Relaxed structures from a DFT study of interstitial Cl at the 1/2⟨111⟩ screw dislocation in Nb (Im-3m)

They can include metastable forms and reference structures, such as a clean host or a free molecule. Learned potentials proposed many of the starting structures, and made any amorphous part.

The defect in the dipole's cell (ClNb405), relaxed in PBEsol with the first 198 atoms held:
406
Lattice="20.0833 -20.8592 1.4861 20.0833 20.8592 -1.4861 0 0 8.5031" pbc="T T T"
Nb 20.99 17.399 -1.175
Nb 15.645 8.146 -0.403
Nb 23.69 12.772 -0.394
Nb 19.711 10.424 -0.332
Nb 19.703 15.042 -0.294
Nb 15.62 3.591 -0.241
Nb 6.013 5.881 -0.106
Nb 15.473 -1.025 0.122
Nb 10.142 3.651 0.221
Nb 10.147 8.156 0.206
Nb 4.822 -1.022 0.353
Nb 26.31 12.783 0.428
Nb 14.277 5.873 0.534
Nb 14.278 10.423 0.451
Nb 11.457 -8.085 0.644
Nb 11.462 -3.385 0.558
Nb 18.362 8.129 0.621
Nb 22.372 10.425 0.586
Nb 18.365 12.718 0.604
Nb 22.359 15.099 0.624
Nb 8.775 1.329 0.714
Nb 4.669 3.598 0.686
Nb 7.535 -5.726 0.917
Nb 14.212 1.311 0.86
Nb 8.76 5.883 1.038
Nb 18.024 -5.757 1.225
Nb 3.562 -3.392 1.203
Nb 7.447 -1.036 1.178
Nb 22.016 -12.722 1.275
Nb 18.009 -10.43 1.293
Nb 14.088 -3.372 1.294
Nb 12.903 8.155 1.34
Nb 14.072 -8.076 1.438
Nb 3.401 1.272 1.47
Nb 12.898 3.611 1.486
Nb 17.011 10.423 1.508
Nb 24.991 15.132 1.475
Nb 17.003 5.857 1.586
Nb 21.047 12.747 1.558
Nb 10.148 -5.739 1.67
Nb 10.145 -1.034 1.655
Nb 20.99 17.399 1.659
Nb 16.892 1.268 1.823
Nb 7.389 3.617 1.793
Nb 20.809 -19.681 2.008
Nb 6.207 -3.37 2.03
Nb 16.736 -3.391 2.119
Nb 12.847 -1.041 2.131
Nb 20.678 -15.047 2.173
Nb 20.67 -10.429 2.211
Nb 11.53 5.879 2.225
Nb 24.733 -12.705 2.3
Nb 16.692 -8.084 2.259
Nb 2.158 -1.094 2.29
Nb 12.761 -5.727 2.421
Nb 6.077 1.315 2.434
Nb 15.645 8.146 2.431
Nb 23.69 12.772 2.44
Nb 19.711 10.424 2.502
Nb 19.703 15.042 2.541
Nb 11.511 1.324 2.578
Nb 15.62 3.591 2.593
Nb 8.84 -8.084 2.707
Nb 6.013 5.881 2.729
Nb 8.831 -3.384 2.768
Nb 15.473 -1.025 2.956
Nb 10.147 8.156 3.04
Nb 19.336 -8.107 3.14
Nb 10.142 3.651 3.055
Nb 23.371 -14.994 3.162
Nb 19.334 -12.752 3.156
Nb 23.37 -10.428 3.205
Nb 15.388 -5.726 3.211
Nb 4.822 -1.022 3.187
Nb 15.38 -10.431 3.275
Nb 14.278 10.423 3.285
Nb 26.31 12.783 3.262
Nb 27.473 -12.699 3.39
Nb 11.462 -3.385 3.392
Nb 14.277 5.873 3.369
Nb 22.372 10.425 3.42
Nb 18.365 12.718 3.439
Nb 11.457 -8.085 3.478
Nb 8.775 1.329 3.548
Nb 4.669 3.598 3.52
Nb 18.362 8.129 3.456
Nb 22.359 15.099 3.459
Nb 14.212 1.311 3.694
Nb 7.535 -5.726 3.752
Nb 8.76 5.883 3.872
Nb 22.059 -17.322 4
Nb 3.562 -3.392 4.038
Nb 7.447 -1.036 4.012
Nb 22.016 -12.722 4.109
Nb 18.009 -10.43 4.128
Nb 18.024 -5.757 4.059
Nb 14.088 -3.372 4.128
Nb 12.903 8.155 4.175
Nb 14.072 -8.076 4.272
Nb 3.401 1.272 4.305
Nb 12.898 3.611 4.321
Nb 17.011 10.423 4.342
Nb 24.991 15.132 4.309
Nb 17.003 5.857 4.421
Nb 21.047 12.747 4.392
Nb 10.148 -5.739 4.504
Nb 10.145 -1.034 4.489
Nb 20.99 17.399 4.494
Nb 7.389 3.617 4.627
Nb 16.892 1.268 4.657
Nb 20.809 -19.681 4.843
Nb 6.207 -3.37 4.864
Nb 20.678 -15.047 5.007
Nb 20.67 -10.429 5.046
Nb 16.736 -3.391 4.953
Nb 12.847 -1.041 4.966
Nb 24.733 -12.705 5.135
Nb 16.692 -8.084 5.093
Nb 2.158 -1.094 5.124
Nb 11.53 5.879 5.059
Nb 12.761 -5.727 5.255
Nb 6.077 1.315 5.268
Nb 15.645 8.146 5.265
Nb 19.711 10.424 5.336
Nb 23.69 12.772 5.275
Nb 11.511 1.324 5.412
Nb 15.62 3.591 5.428
Nb 19.703 15.042 5.375
Nb 8.84 -8.084 5.541
Nb 8.831 -3.384 5.602
Nb 6.013 5.881 5.563
Nb 15.473 -1.025 5.79
Nb 10.142 3.651 5.89
Nb 10.147 8.156 5.874
Nb 23.371 -14.994 5.996
Nb 19.334 -12.752 5.99
Nb 23.37 -10.427 6.039
Nb 19.336 -8.107 5.975
Nb 15.388 -5.726 6.045
Nb 4.822 -1.022 6.022
Nb 15.38 -10.431 6.11
Nb 14.278 10.423 6.12
Nb 26.31 12.783 6.096
Nb 27.473 -12.699 6.225
Nb 11.462 -3.385 6.226
Nb 14.277 5.873 6.203
Nb 11.457 -8.085 6.313
Nb 18.362 8.129 6.29
Nb 22.372 10.425 6.254
Nb 18.365 12.718 6.273
Nb 22.359 15.099 6.293
Nb 8.775 1.329 6.382
Nb 4.669 3.598 6.355
Nb 14.212 1.311 6.529
Nb 7.535 -5.726 6.586
Nb 8.76 5.883 6.706
Nb 22.059 -17.322 6.834
Nb 7.447 -1.036 6.847
Nb 22.016 -12.722 6.943
Nb 18.024 -5.757 6.894
Nb 3.562 -3.392 6.872
Nb 18.009 -10.43 6.962
Nb 14.088 -3.372 6.962
Nb 12.903 8.155 7.009
Nb 14.072 -8.075 7.106
Nb 3.401 1.272 7.139
Nb 24.991 15.132 7.143
Nb 12.898 3.611 7.155
Nb 17.011 10.423 7.177
Nb 21.047 12.747 7.226
Nb 10.148 -5.739 7.339
Nb 10.145 -1.034 7.324
Nb 17.003 5.857 7.255
Nb 16.892 1.268 7.491
Nb 7.389 3.617 7.461
Nb 20.809 -19.681 7.677
Nb 6.207 -3.37 7.699
Nb 20.678 -15.047 7.841
Nb 16.736 -3.391 7.787
Nb 12.847 -1.041 7.8
Nb 20.67 -10.429 7.88
Nb 16.692 -8.084 7.927
Nb 11.53 5.879 7.894
Nb 24.733 -12.705 7.969
Nb 2.158 -1.094 7.958
Nb 12.761 -5.727 8.089
Nb 6.077 1.315 8.103
Nb 11.511 1.324 8.247
Nb 8.84 -8.084 8.375
Nb 8.831 -3.384 8.437
Nb 23.371 -14.994 8.831
Nb 19.334 -12.752 8.824
Nb 19.336 -8.107 8.809
Nb 15.38 -10.431 8.944
Nb 23.37 -10.427 8.874
Nb 15.388 -5.726 8.88
Nb 27.473 -12.699 9.059
Nb 22.059 -17.322 9.669
Nb 11.531 10.418 -0.647
Nb 27.617 10.437 -0.598
Nb 23.685 8.092 -0.389
Nb 15.655 12.696 -0.419
Nb 19.691 5.813 -0.262
Nb 23.601 3.409 -0.243
Nb 34.205 3.384 -0.185
Nb 19.561 1.173 -0.059
Nb 19.578 19.672 -0.133
Nb 30.315 1.065 0.136
Nb 30.227 5.748 0.17
Nb 36.987 -1.282 0.4
Nb 26.31 8.088 0.427
Nb 27.446 -3.763 0.519
Nb 26.217 3.435 0.595
Nb 22.34 5.769 0.647
Nb 32.971 1.032 0.665
Nb 36.84 3.391 0.655
Nb 18.327 17.316 0.712
Nb 18.309 3.533 0.768
Nb 31.64 -5.922 0.876
Nb 22.21 1.087 0.877
Nb 32.854 5.731 0.931
Nb 18.134 -1.096 1.023
Nb 22.048 -3.542 1.131
Nb 26.135 -1.334 1.103
Nb 18.03 -15.099 1.247
Nb 35.721 -3.61 1.193
Nb 31.624 -1.347 1.188
Nb 28.925 8.095 1.215
Nb 22.016 -8.133 1.262
Nb 28.903 3.392 1.259
Nb 12.919 12.685 1.338
Nb 14.073 -12.781 1.443
Nb 26.101 -10.433 1.431
Nb 26.096 -5.906 1.377
Nb 25.001 10.433 1.431
Nb 35.583 1.015 1.5
Nb 24.98 5.743 1.485
Nb 21.04 8.109 1.568
Nb 17.015 14.986 1.554
Nb 10.151 -10.425 1.675
Nb 30.244 -8.192 1.698
Nb 30.261 -3.699 1.715
Nb 20.963 3.46 1.71
Nb 24.853 1.043 1.765
Nb 31.579 3.4 1.859
Nb 34.382 -5.895 1.996
Nb 20.795 -1.191 1.959
Nb 31.539 8.084 1.993
Nb 20.678 -5.815 2.147
Nb 24.739 -3.586 2.165
Nb 11.531 10.42 2.188
Nb 27.616 10.438 2.236
Nb 16.693 -12.773 2.272
Nb 24.726 -8.16 2.296
Nb 34.317 -1.335 2.262
Nb 27.621 5.747 2.267
Nb 28.885 -1.416 2.372
Nb 38.238 1.083 2.409
Nb 23.685 8.093 2.444
Nb 15.654 12.697 2.418
Nb 12.764 -10.432 2.469
Nb 28.857 -10.443 2.543
Nb 28.865 -5.928 2.532
Nb 27.488 1.069 2.571
Nb 23.607 3.412 2.592
Nb 34.218 3.374 2.642
Nb 19.689 5.813 2.573
Nb 19.58 19.672 2.702
Nb 30.315 1.061 2.838
Nb 19.556 1.174 2.777
Nb 33.011 -3.626 2.943
Nb 23.473 -1.281 2.916
Nb 19.4 -17.404 3.045
Nb 19.385 -3.461 3.014
Nb 30.218 5.755 3
Nb 23.374 -5.859 3.141
Nb 15.403 -15.127 3.225
Nb 36.995 -1.283 3.233
Nb 27.483 -3.655 3.32
Nb 26.308 8.09 3.262
Nb 27.475 -8.177 3.388
Nb 26.253 3.407 3.409
Nb 32.981 1.034 3.48
Nb 36.853 3.395 3.486
Nb 22.34 5.77 3.481
Nb 18.327 17.315 3.547
Nb 18.309 3.533 3.603
Nb 31.635 -5.908 3.703
Nb 22.219 1.089 3.71
Nb 32.863 5.738 3.769
Nb 26.158 -1.301 3.916
Nb 18.134 -1.096 3.858
Nb 35.724 -3.607 4.03
Nb 22.053 -3.542 3.97
Nb 31.634 -1.338 4.004
Nb 18.033 -15.099 4.08
Nb 22.018 -8.133 4.095
Nb 28.922 3.426 4.073
Nb 28.922 8.1 4.052
Nb 26.099 -5.889 4.213
Nb 12.92 12.686 4.166
Nb 14.073 -12.778 4.275
Nb 26.101 -10.432 4.264
Nb 35.601 1.019 4.326
Nb 24.981 5.751 4.319
Nb 25.001 10.433 4.265
Nb 21.041 8.108 4.402
Nb 17.014 14.986 4.388
Nb 10.15 -10.426 4.509
Nb 30.241 -8.18 4.529
Nb 30.262 -3.695 4.531
Nb 20.966 3.459 4.544
Nb 24.821 1.061 4.577
Nb 31.654 3.486 4.662
Nb 34.379 -5.889 4.829
Nb 20.798 -1.193 4.794
Nb 31.538 8.091 4.83
Nb 20.677 -5.817 4.981
Nb 24.748 -3.593 4.996
Nb 11.531 10.42 5.02
Nb 16.693 -12.773 5.105
Nb 24.731 -8.154 5.126
Nb 28.893 -1.434 5.071
Nb 34.326 -1.328 5.101
Nb 27.618 5.754 5.106
Nb 27.616 10.438 5.07
Nb 38.235 1.084 5.248
Nb 15.654 12.697 5.249
Nb 12.764 -10.43 5.302
Nb 27.426 1.173 5.289
Nb 23.686 8.089 5.28
Nb 28.856 -10.44 5.375
Nb 28.852 -5.922 5.36
Nb 23.609 3.417 5.426
Nb 19.69 5.811 5.407
Nb 30.555 1.237 5.478
Nb 34.242 3.387 5.483
Nb 19.578 19.672 5.537
Nb 19.557 1.173 5.61
Nb 33.008 -3.612 5.78
Nb 19.386 -3.462 5.849
Nb 23.474 -1.284 5.75
Nb 30.231 5.763 5.846
Nb 19.401 -17.404 5.881
Nb 23.365 -5.865 5.975
Nb 15.412 -15.124 6.06
Nb 27.488 -3.653 6.127
Nb 36.992 -1.283 6.07
Nb 26.312 8.09 6.097
Nb 27.473 -8.183 6.222
Nb 33.021 1.041 6.333
Nb 26.246 3.416 6.251
Nb 36.847 3.398 6.328
Nb 22.339 5.769 6.316
Nb 18.309 3.533 6.437
Nb 18.326 17.315 6.381
Nb 31.632 -5.909 6.539
Nb 22.222 1.086 6.548
Nb 32.858 5.739 6.614
Nb 26.145 -1.326 6.741
Nb 18.133 -1.096 6.691
Nb 22.053 -3.548 6.802
Nb 31.617 -1.336 6.85
Cl 28.966 0.189 6.845
Nb 18.031 -15.098 6.916
Nb 22.015 -8.138 6.93
Nb 35.721 -3.608 6.864
Nb 28.918 3.413 6.934
Nb 28.927 8.098 6.885
Nb 26.096 -5.896 7.032
Nb 12.917 12.687 7.002
Nb 14.073 -12.78 7.111
Nb 26.099 -10.434 7.099
Nb 25 10.434 7.101
Nb 35.584 1.02 7.169
Nb 24.984 5.741 7.151
Nb 21.041 8.109 7.238
Nb 17.014 14.986 7.222
Nb 10.151 -10.425 7.344
Nb 30.24 -8.188 7.36
Nb 30.274 -3.732 7.367
Nb 24.84 1.045 7.42
Nb 20.964 3.461 7.377
Nb 20.799 -1.196 7.627
Nb 31.58 3.394 7.557
Nb 34.381 -5.894 7.662
Nb 31.539 8.092 7.663
Nb 20.677 -5.818 7.816
Nb 24.737 -3.603 7.822
Nb 16.694 -12.77 7.94
Nb 34.302 -1.34 7.932
Nb 27.622 5.748 7.935
Nb 24.731 -8.155 7.96
Nb 12.766 -10.427 8.137
Nb 38.238 1.083 8.084
Nb 28.855 -10.442 8.21
Nb 28.867 -5.955 8.194
Nb 28.843 -1.699 8.231
Nb 27.345 1.088 8.359
Nb 33.007 -3.637 8.606
Nb 23.464 -1.283 8.58
Nb 19.399 -17.404 8.717
Nb 19.384 -3.462 8.683
Nb 23.367 -5.862 8.807
Nb 15.407 -15.12 8.894
Nb 27.479 -8.187 9.056

The defect in the perfect supercell (ClNb216), relaxed in PBEsol with the first 24 atoms held:
217
Lattice="21.3781 0 -0.9448 12.0252 20.8283 0 0 0 8.5031" pbc="T T T"
Nb 8.017 9.257 0
Nb 20.042 16.2 0
Nb 10.689 9.257 0.945
Nb 14.698 11.571 0.945
Nb 18.706 13.886 0.945
Nb 9.353 6.943 1.89
Nb 25.387 11.571 1.89
Nb 21.378 13.886 1.89
Nb 8.017 9.257 2.834
Nb 20.042 16.2 2.834
Nb 10.689 9.257 3.779
Nb 14.698 11.571 3.779
Nb 18.706 13.886 3.779
Nb 9.353 6.943 4.724
Nb 25.387 11.571 4.724
Nb 21.378 13.886 4.724
Nb 8.017 9.257 5.669
Nb 20.042 16.2 5.669
Nb 10.689 9.257 6.614
Nb 14.698 11.571 6.614
Nb 18.706 13.886 6.614
Nb 9.353 6.943 7.558
Nb 25.387 11.571 7.558
Nb 21.378 13.886 7.558
Nb 27.925 20.782 -0.075
Nb 8.021 0 -0.001
Nb 4.019 2.31 0.016
Nb 12.023 2.325 0.001
Nb 20.071 2.367 -0.036
Nb 8.021 4.622 -0.003
Nb 16.018 4.629 0.015
Nb 12.015 6.949 0.001
Nb 4.032 6.962 0.025
Nb 20.03 6.989 0.035
Nb 16.022 9.259 0.004
Nb 24.061 9.276 0.018
Nb 12.031 11.567 0
Nb 20.035 11.582 0.006
Nb 16.039 13.885 -0.001
Nb 24.039 13.878 -0.009
Nb 28.019 16.125 -0.042
Nb 12.04 16.175 -0.02
Nb 16.051 18.512 -0.003
Nb 24.028 18.503 -0.006
Nb 30.491 20.409 0.592
Nb 10.685 0.007 0.947
Nb 6.686 2.308 0.944
Nb 14.657 2.324 0.932
Nb 10.682 4.631 0.944
Nb 14.68 6.947 0.943
Nb 6.682 11.559 0.938
Nb 10.697 13.861 0.939
Nb 26.713 13.867 0.925
Nb 14.715 16.201 0.944
Nb 22.699 16.195 0.939
Nb 10.721 18.374 0.866
Nb 18.714 18.514 0.944
Nb 26.668 18.467 0.91
Nb 2.713 4.646 0.98
Nb 18.702 4.68 0.974
Nb 6.692 6.943 0.951
Nb 22.739 6.991 0.985
Nb 18.692 9.28 0.955
Nb 22.712 11.58 0.953
Nb 14.703 20.822 0.959
Cl 19.376 1.158 1.889
Nb 1.378 2.34 1.919
Nb 9.352 2.315 1.889
Nb 17.307 2.352 1.889
Nb 5.371 4.631 1.899
Nb 13.342 4.637 1.89
Nb 21.459 4.767 1.905
Nb 17.355 6.965 1.893
Nb 5.353 9.261 1.899
Nb 13.355 9.26 1.89
Nb 21.372 9.292 1.911
Nb 9.358 11.557 1.886
Nb 17.364 11.576 1.888
Nb 13.375 13.88 1.89
Nb 9.347 16.13 1.855
Nb 17.379 16.195 1.887
Nb 25.355 16.185 1.866
Nb 29.318 18.376 1.874
Nb 13.397 18.485 1.877
Nb 21.373 18.518 1.889
Nb 17.382 20.821 1.885
Nb 25.367 20.824 1.886
Nb 8.022 -0.001 2.834
Nb 4.032 2.318 2.837
Nb 12.017 2.321 2.838
Nb 8.024 4.624 2.834
Nb 16 4.658 2.846
Nb 12.017 6.947 2.837
Nb 16.021 9.263 2.834
Nb 12.032 11.567 2.836
Nb 20.037 11.586 2.838
Nb 8.025 13.851 2.813
Nb 16.04 13.883 2.834
Nb 24.043 13.881 2.825
Nb 12.041 16.178 2.831
Nb 28.037 16.152 2.794
Nb 16.055 18.506 2.833
Nb 24.027 18.511 2.825
Nb 12.091 20.792 2.834
Nb 28.021 20.803 2.804
Nb 4.042 6.957 2.858
Nb 20.05 7.013 2.868
Nb 24.061 9.276 2.854
Nb 20.286 2.735 3.187
Nb 10.696 18.464 3.75
Nb 26.685 18.496 3.743
Nb 10.687 0.006 3.779
Nb 6.689 2.307 3.776
Nb 14.695 2.321 3.764
Nb 10.683 4.629 3.78
Nb 2.73 4.675 3.813
Nb 6.697 6.948 3.785
Nb 14.681 6.942 3.779
Nb 22.757 7.018 3.822
Nb 18.7 9.282 3.786
Nb 6.684 11.563 3.772
Nb 22.713 11.584 3.787
Nb 10.704 13.863 3.77
Nb 26.714 13.867 3.762
Nb 14.716 16.196 3.78
Nb 22.704 16.199 3.774
Nb 18.715 18.512 3.779
Nb 14.741 20.819 3.79
Nb 30.705 20.777 3.815
Nb 18.677 4.769 3.857
Nb 13.355 0.005 4.706
Nb 9.353 2.314 4.724
Nb 17.362 2.347 4.742
Nb 5.37 4.639 4.729
Nb 13.346 4.631 4.726
Nb 17.357 6.968 4.744
Nb 5.357 9.265 4.733
Nb 13.357 9.257 4.725
Nb 21.383 9.304 4.748
Nb 9.361 11.561 4.718
Nb 17.365 11.575 4.724
Nb 13.373 13.884 4.72
Nb 9.367 16.154 4.689
Nb 17.381 16.194 4.723
Nb 25.364 16.18 4.699
Nb 29.362 18.444 4.672
Nb 13.38 18.514 4.708
Nb 21.377 18.52 4.726
Nb 17.376 20.817 4.721
Nb 1.474 2.361 4.798
Nb 21.459 4.767 4.826
Nb 8.017 13.855 5.645
Nb 28.041 16.162 5.629
Nb 28.036 20.802 5.614
Nb 0.036 0.008 5.686
Nb 8.021 0.001 5.668
Nb 4.035 2.32 5.688
Nb 12.025 2.322 5.667
Nb 8.021 4.625 5.669
Nb 16.02 4.632 5.688
Nb 12.015 6.947 5.671
Nb 4.045 6.972 5.694
Nb 20.045 7.013 5.715
Nb 16.022 9.261 5.674
Nb 24.064 9.283 5.696
Nb 12.032 11.568 5.671
Nb 20.038 11.585 5.675
Nb 16.039 13.885 5.668
Nb 24.04 13.879 5.657
Nb 12.042 16.191 5.652
Nb 16.048 18.503 5.668
Nb 24.04 18.509 5.658
Nb 20.072 2.37 5.779
Nb 30.704 20.773 6.502
Nb 10.686 0.008 6.612
Nb 6.688 2.307 6.614
Nb 14.692 2.322 6.598
Nb 10.682 4.63 6.612
Nb 6.695 6.947 6.621
Nb 14.682 6.945 6.616
Nb 18.699 9.272 6.624
Nb 6.684 11.559 6.603
Nb 22.712 11.585 6.624
Nb 10.697 13.87 6.603
Nb 26.71 13.859 6.587
Nb 14.714 16.198 6.611
Nb 22.701 16.195 6.606
Nb 10.687 18.477 6.556
Nb 18.716 18.513 6.614
Nb 26.669 18.475 6.568
Nb 14.706 20.821 6.628
Nb 2.729 4.668 6.658
Nb 18.711 4.667 6.67
Nb 22.735 6.981 6.653
Nb 17.337 2.308 7.541
Nb 9.352 16.131 7.512
Nb 25.351 16.17 7.533
Nb 29.317 18.376 7.455
Nb 13.378 18.511 7.539
Nb 25.363 20.823 7.538
Nb 1.362 2.341 7.612
Nb 9.352 2.313 7.558
Nb 5.357 4.633 7.569
Nb 13.35 4.64 7.558
Nb 21.414 4.7 7.609
Nb 17.355 6.952 7.575
Nb 5.356 9.263 7.57
Nb 13.357 9.257 7.559
Nb 21.379 9.288 7.582
Nb 9.358 11.558 7.552
Nb 17.364 11.575 7.557
Nb 13.374 13.881 7.553
Nb 17.381 16.195 7.555
Nb 21.376 18.517 7.558
Nb 17.373 20.821 7.559
Nb 8.013 13.839 8.479
Nb 12.036 20.797 8.484
